Simulation summary

formula; system; theory; remark; ground-state Bader charge of Ru [e]; QTAIM charge of Ru in the presence of the core hole, including the hole's charge [e]
Ru(0001)-p(2×2)-O (θ = 1/4, hcp sites); "surface Ru atom (bonded to O and 9 Ru, and to N of the adsorbate; 1.1 Å below the adsorbate-free surface's top heavy atom; one of 2 alike) beside reacted NF3 (split into FN (on Ru) and 2 × F (on Ru)), at a coverage of 0.99/nm²"; r²SCAN on r²SCAN+rVV10 geometries; other products may be lower; 0.41; 0.08